formula  system  theory  remark  ΔE$_{ads}$ of the pre-reaction complex (negative when bound) [eV]  energy of the separated products relative to the separated reactants [eV]  ΔE$_{rxn}$ (separated reactants → separated products, best site found) [eV]  E(adsorbed products before desorption) − E(separated reactants) [eV]  desorption energy of the gas-phase product [eV]
α-cristobalite SiO$_{2}$(101) surface with 4.9 single silanol groups/nm²  reaction O-WF5* + glycol → O-WF4(OCH2CH2OH)* + HF (co-reactant's ligand exchange; following O-H* + WF6 → O-WF5* + HF; the grafted W is bonded to one O of the surface), 1.63 nm² cell  rev-vdW-DF2//r2SCAN+rVV10  not checked against measurements  -1.03  -0.49  -0.58  -1.03  0.54